Simulation summary

We ran PBEsol+U on the (001) face of Mg4VO5 (magnesium vanadium oxide) (space group I4/m) (8.5 Å slab) (remark: not the ground state; doubtful: it includes the strain energy of another functional's geometry) and found that its surface energy is 1.0 J/m².